Calculated properties

Formula & Space group & Theory & Formation energy [eV/atom] \\
\hline
monoclinic ordered HgSe$_{0.125}$S$_{0.375}$Te$_{0.5}$ & C2 & PBEsol & -0.15 \\